Calculated properties

| formula | case | functional | remark | result |
|---|---|---|---|---|
| cleavage of the Ga–N bond by H₃PO₄ in water for the Ga(OH)₂(H₂O)-NH₂ cluster model of GaN | with 3 extra explicit water molecules and 1 M etchant, route where the new group first attaches to the metal | PBE0-D3(BJ)/SMD//B3LYP-D4 | this method missed its lab check; the change with temperature is unreliable; the metal has fewer neighbors than in many solids, so may react far more easily than its film; the metal may hold too few waters; ωB97M-V's barriers on metals are below measured ones | base-10 logarithm of the per-bond Eyring rate in s⁻¹ at 80 °C and an etchant concentration of 1 mol L⁻¹ 4.5; base-10 logarithm of the per-bond Eyring rate in s⁻¹ at 160 °C and an etchant concentration of 1 mol L⁻¹ 6.1 |
| neutral aqueous hydrolysis of Si(SiH₃)₂(OH)-H (a molecular model of silicon) at the Si–H bond | associative reaction in pure water with 3 more waters included explicitly | LC-ωPBE-D3(BJ)/SMD//B3LYP-D4 | this method missed its lab check; the change with temperature is unreliable | log10 of the Eyring rate constant per bond (s⁻¹) in pure water at 80 °C -3.3; log10 of the Eyring rate constant per bond (s⁻¹) in pure water at 160 °C -1.9 |
| rupture of the Si–N linkage upon HF₂⁻ attack on Si(NH₂)₂F–NHSiH₃ (a molecular model of silicon nitride) in aqueous media | 2 additional explicit H₂O, etchant at 1 mol L⁻¹, associative reaction path | PBE0-D3(BJ)/SMD//B3LYP-D4 | this method missed its lab check; the change with temperature is unreliable; probably overstates the barrier, as another protonated group would leave first; ωB97M-V's Si-N barriers are far below those from measured etch rates | base-10 logarithm of the per-bond Eyring rate in s⁻¹ at 80 °C and an etchant concentration of 1 mol L⁻¹ 3.4 |
| Si-N cleavage reaction in the SiN_x wet etch by aqueous NH₃ (model cluster Si(NH₂)₃-N(SiH₃)₂) | 3 additional explicit H₂O, etchant at 1 mol L⁻¹, associative reaction path | r²SCAN-D4/SMD//B3LYP-D4 | this method missed its lab check; the change with temperature is unreliable; ωB97M-V's Si-N barriers are far below those from measured etch rates | base-10 logarithm of the per-bond Eyring rate in s⁻¹ at 80 °C and an etchant concentration of 1 mol L⁻¹ -4.5 |
| rupture of the Si–N linkage of Si(NHSiH₃)₃-NH₂, a molecular model of silicon nitride, by HF together with acetic acid in aqueous medium | extra explicit H2O: 3, etchant: 1 mol/L, preassociated, mechanism: associative | ωB97M-V/C-PCM//B3LYP-D4 | this method missed its lab check; the change with temperature is unreliable; ωB97M-V's Si-N barriers are far below those from measured etch rates | log10 of the Eyring rate constant per bond (s⁻¹) at 80 °C and 1 M preassociated etchant 8.2 |
| hydrolytic cleavage of the silicon–germanium bond of the SiGe model compound SiH₂(GeH₃)-GeH₃ by H₃O⁺ in aqueous acid | 3 additional explicit water molecules, 1 M etchant, direct pathway without adduct formation | r²SCAN-D4/SMD//B3LYP-D4 | this method missed its lab check; the change with temperature is unreliable; probably too high, as the hydronium must stay beside the bond; ωB97M-V's barriers for Ge and SiGe are far above those from measured etch rates | base-10 logarithm of the per-bond Eyring rate in s⁻¹ at 80 °C and an etchant concentration of 1 mol L⁻¹ -12.1; base-10 logarithm of the per-bond Eyring rate in s⁻¹ at 160 °C and an etchant concentration of 1 mol L⁻¹ -9.3 |
| aqueous cleavage of the B-N bond of B(OH)2-NHBH2 (a cluster model of boron nitride) by water | associative reaction in pure water with 3 more waters included explicitly | LC-ωPBE-D3(BJ)/SMD//B3LYP-D4 | this method missed its lab check; the change with temperature is unreliable; a lower path may exist | log10 of the Eyring rate constant per bond (s⁻¹) in pure water at 80 °C -3.3; log10 of the Eyring rate constant per bond (s⁻¹) in pure water at 160 °C -1.8 |
| wet-etch step in which aqueous NH₂OH, reacting through its O, breaks the Si-O bond of Si(OSiH₃)F₂-OSiH₃ (cluster model for SiO₂) | 3 additional explicit H₂O, etchant at 1 mol L⁻¹, associative reaction path | LC-ωPBE-D3(BJ)/SMD//B3LYP-D4 | this method missed its lab check; the change with temperature is unreliable | base-10 logarithm of the per-bond Eyring rate in s⁻¹ at 80 °C and an etchant concentration of 1 mol L⁻¹ 4.3 |
| OH⁻-mediated Ge–O bond scission in the GeO₂ model cluster GeCl₂(OH)-OGeH₃ in water | 3 additional explicit H₂O, etchant at 1 mol L⁻¹, associative reaction path | ωB97M-V/C-PCM//B3LYP-D4 | this method missed its lab check; the change with temperature is unreliable | base-10 logarithm of the per-bond Eyring rate in s⁻¹ at 80 °C and an etchant concentration of 1 mol L⁻¹ 4.7 |
| the aqueous oxidation of the Si-Si bond of Si(SiH3)(SnH3)(OH)-SiH3 (a cluster model of SiGeSn) by peracetic acid | 3 further explicit waters, etchant at 1 mol/L, multistep oxidation | PBE0-D3(BJ)/SMD//B3LYP-D4 | this method missed its lab check; the change with temperature is unreliable | base-10 logarithm of the per-bond Eyring rate in s⁻¹ at 80 °C and an etchant concentration of 1 mol L⁻¹ 1.0 |
| reaction of aqueous HF with Si(SiH₃)F₂-H (a cluster model of silicon) that breaks the Si-H bond | 3 additional explicit H₂O, etchant at 1 mol L⁻¹, associative reaction path | LC-ωPBE-D3(BJ)/SMD//B3LYP-D4 | this method missed its lab check; the change with temperature is unreliable | base-10 logarithm of the per-bond Eyring rate in s⁻¹ at 80 °C and an etchant concentration of 1 mol L⁻¹ 3.3 |
| Si-C bond-breaking step in wet etching of low-k OSG (modeled by the Si(OSiH₃)(OH)₂-CH₃ cluster) by aqueous F⁻ | 3 additional explicit H₂O, etchant at 1 mol L⁻¹, associative reaction path | r²SCAN-D4/SMD//B3LYP-D4 | this method missed its lab check; the change with temperature is unreliable | base-10 logarithm of the per-bond Eyring rate in s⁻¹ at 80 °C and an etchant concentration of 1 mol L⁻¹ -11.2 |
| the aqueous cleavage of the Al-Sb bond of Al(OH)2(H2O)-SbH2 (a cluster model of AlSb) by HBr | 3 further explicit waters, etchant at 1 mol/L, its parts already together, a path on which the metal first binds the new group | r²SCAN-D4/SMD//B3LYP-D4 | this method missed its lab check; the change with temperature is unreliable; the metal has fewer neighbors than in many solids, so may react far more easily than its film; the metal may hold too few waters; ωB97M-V's barriers on metals are below measured ones | log10 of the Eyring rate constant per bond (s⁻¹) at 80 °C and 1 M preassociated etchant 6.4 |
| OH⁻-mediated In–N bond scission in the InN model cluster InCl₂(H₂O)-NH₂ in water | 3 extra explicit H2O, [etchant] = 1 M, hydrolysis pathway | LC-ωPBE-D3(BJ)/SMD//B3LYP-D4 | this method missed its lab check; the change with temperature is unreliable; the metal has fewer neighbors than in many solids, so may react far more easily than its film; the metal may hold too few waters; ωB97M-V's barriers on metals are below measured ones | base-10 logarithm of the per-bond Eyring rate in s⁻¹ at 80 °C and an etchant concentration of 1 mol L⁻¹ 6.6 |
| the aqueous cleavage of the Si-H bond of SiH(SiH3)2-H (a cluster model of silicon) by HF2⁻ | 1 further explicit water, etchant at 1 mol/L, associative path | PBE0-D3(BJ)/SMD//B3LYP-D4 | this method missed its lab check; the change with temperature is unreliable; B3LYP-D4 and ωB97M-V disagree, so the saddle may be misplaced; with so few waters the separated reactants lie too high, so the etchant seems too reactive | base-10 logarithm of the per-bond Eyring rate in s⁻¹ at 80 °C and an etchant concentration of 1 mol L⁻¹ -1.5 |
| aqueous cleavage of the Si-P bond of SiH2(OH)-PH2 (a cluster model of phosphorus-doped silicon) by HF2⁻ | 3 additional explicit H₂O, etchant at 1 mol L⁻¹, associative reaction path | PBE0-D3(BJ)/SMD//B3LYP-D4 | this method missed its lab check; the change with temperature is unreliable; rough, as its top isn't a saddle | base-10 logarithm of the per-bond Eyring rate in s⁻¹ at 80 °C and an etchant concentration of 1 mol L⁻¹ 4.4 |
| aqueous cleavage of the Si-Si bond of Si(OSiH3)(SiH3)(OH)-SiH3 (a cluster model of silicon with oxygen) by F⁻ | 3 additional explicit H₂O, etchant at 1 mol L⁻¹, associative reaction path | PBE0-D3(BJ)/SMD//B3LYP-D4 | this method missed its lab check; the change with temperature is unreliable | base-10 logarithm of the per-bond Eyring rate in s⁻¹ at 80 °C and an etchant concentration of 1 mol L⁻¹ 3.4 |
| oxidation of the In–N bond in the InN cluster model In(OH)₂(H₂O)-NH₂ by Br₂ in aqueous solution | stepwise oxidation mechanism, 3 additional explicit waters, etchant concentration 1 mol/L | r²SCAN-D4/SMD//B3LYP-D4 | this method missed its lab check; the change with temperature is unreliable; rough, as its top isn't a saddle; the metal has fewer neighbors than in many solids, so may react far more easily than its film; the metal may hold too few waters; ωB97M-V's barriers on metals are below measured ones | base-10 logarithm of the per-bond Eyring rate in s⁻¹ at 80 °C and an etchant concentration of 1 mol L⁻¹ 1.7 |
| the aqueous cleavage of the Sn-O bond of Sn(CH3)(OH)2-OSn(OH)2CH3 (a cluster model of a tin-oxo resist) by HF2⁻ with NH4⁺ | 3 further explicit waters, etchant at 1 mol/L, its parts already together, a path on which the metal first binds the new group | PBE0-D3(BJ)/SMD//B3LYP-D4 | this method missed its lab check; the change with temperature is unreliable; the metal has fewer neighbors than in many solids, so may react far more easily than its film; the metal may hold too few waters; ωB97M-V's barriers on metals are below measured ones; forms with a further bridge, which can be much lower, were left out | log10 of the Eyring rate constant per bond (s⁻¹) at 80 °C and 1 M preassociated etchant 6.9 |
| reaction of ZrF₃-NHZr(OH)₃ (a model cluster for the oxidized zirconium nitride surface) with H₂O₂ in water that breaks the Zr–N bond without O–O cleavage | with 3 extra explicit water molecules and 1 M etchant, route where the new group first attaches to the metal | r²SCAN-D4/SMD//B3LYP-D4 | this method missed its lab check; the change with temperature is unreliable; the metal has fewer neighbors than in many solids, so may react far more easily than its film; the metal may hold too few waters; ωB97M-V's barriers on metals are below measured ones; forms with a further bridge, which can be much lower, were left out | base-10 logarithm of the per-bond Eyring rate in s⁻¹ at 80 °C and an etchant concentration of 1 mol L⁻¹ 6.1 |
| the aqueous cleavage of the Si-O bond of Si(OSiH3)2(OH)-OSiH3 (a cluster model of SiO2) by water (helped by F⁻) | 3 further explicit waters, etchant at 1 mol/L, associative path | r²SCAN-D4/SMD//B3LYP-D4 | this method missed its lab check; the change with temperature is unreliable | base-10 logarithm of the per-bond Eyring rate in s⁻¹ at 80 °C and an etchant concentration of 1 mol L⁻¹ 2.0 |
| the aqueous cleavage of the Al-N bond of Al(OH)2(H2O)-NHAl(OH)2(H2O) (a cluster model of AlN) by NH2OH (by its O) | 3 further explicit waters, etchant at 1 mol/L, a path on which the metal first binds the new group | LC-ωPBE-D3(BJ)/SMD//B3LYP-D4 | this method missed its lab check; the change with temperature is unreliable; the metal has fewer neighbors than in many solids, so may react far more easily than its film; the metal may hold too few waters; ωB97M-V's barriers on metals are below measured ones; forms with a further bridge, which can be much lower, were left out | base-10 logarithm of the per-bond Eyring rate in s⁻¹ at 80 °C and an etchant concentration of 1 mol L⁻¹ 3.6 |
| Si-Si bond breaking in Si(OSiH₃)(SiH₃)₂-SiH₃ (cluster model of Si with a native oxide overlayer, etchant: HF₂⁻, solvent: water) | 3 additional explicit water molecules, 1 M etchant, direct pathway without adduct formation | ωB97M-V/C-PCM//B3LYP-D4 | this method missed its lab check; the change with temperature is unreliable; B3LYP-D4 and ωB97M-V disagree, so the saddle may be misplaced; a lower path may exist | base-10 logarithm of the per-bond Eyring rate in s⁻¹ at 80 °C and an etchant concentration of 1 mol L⁻¹ -3.6 |
| the aqueous cleavage of the Ge-O bond of Ge(OH)F2-OGe(OH)3 (a cluster model of GeO2) by acid hydrolysis with H3O⁺ | 3 further explicit waters, etchant at 1 mol/L, associative path | LC-ωPBE-D3(BJ)/SMD//B3LYP-D4 | this method missed its lab check; the change with temperature is unreliable; probably too high, as the hydronium must stay beside the bond | base-10 logarithm of the per-bond Eyring rate in s⁻¹ at 80 °C and an etchant concentration of 1 mol L⁻¹ 2.0; base-10 logarithm of the per-bond Eyring rate in s⁻¹ at 160 °C and an etchant concentration of 1 mol L⁻¹ 1.7 |